With HLE17, we obtain for Pb2NbIrO6 (Fm-3m) (remark: doubtful) a directionally averaged hole effective mass (harmonic mean) of 1.999 m₀.
With HSE06, we obtain for MnZnGa4O8 (F-43m) ((111) biaxial strain, ε = +2%) a max. atomic spin moment ms of 4.536 μB.